First-principles data

| Formula | Space group | Case | Functional | Remark | Result |
|---|---|---|---|---|---|
| WSSe | - | nanosheet, two layers, parallel, S over Se | DFT-PBE | doubtful | EA 3.2 eV |
| Ag$_{2}$TaNbO$_{6}$ | R-3 | 1 + 1 superlattice | MACE-MPA-0 (machine-learned potential) | - | bulk modulus K 164 GPa |